r2SCAN+rVV10 predicts that 1T-HfSe2 has a shear modulus of 25 GPa and a Young's modulus of 61 GPa.

r2SCAN+U gives CrLiF6 [R-3] a shear modulus of 20 GPa and a Young's modulus of 44 GPa.

DFT-r2SCAN predicts that LiRh2Si2 [P4/mbm] has a shear modulus of 77 GPa and a Young's modulus of 201 GPa.

DFT-r2SCAN gives Pd2VO6 [P42/mnm] a shear modulus of 86 GPa and a Young's modulus of 229 GPa.

r2SCAN+rVV10 predicts that Ga12SbP11 [Cm] has a shear modulus of 54 GPa and a Young's modulus of 134 GPa.

DFT-r2SCAN predicts that Mg4RuO5 [C2/m] has a shear modulus of 113 GPa and a Young's modulus of 281 GPa.

DFT-r2SCAN gives ordered Ba0.5Ca0.5Sn [Pmn2_1] a shear modulus of 22 GPa and a Young's modulus of 54 GPa.

DFT-r2SCAN predicts that V15TiZn7GdO48 [P1] has a shear modulus of 42 GPa and a Young's modulus of 108 GPa.